Calculated properties

compound; space group; theory; remark; ΔE_mix vs. I4/m Pb₂RuSnO₆ and I4/m Ba₂RuSnO₆ [meV/atom]
tetragonal SnRuPbBaO₆; I-4; r2SCAN+rVV10; doubtful: it includes the strain energy of another functional's geometry; 2.948